DFT results

Formula	System	Theory	Remark	QCC C_Q for In-115 [MHz]
amorphous InGaZnO₄	In atom (bonded to 5 O at 2.05 to 2.19 Å), defect-free quenched configuration #3	HSE06 on r²SCAN geometries	such values missed their lab check, which had only other elements; a learned potential made the glass; the sign means little, as η is near 1	121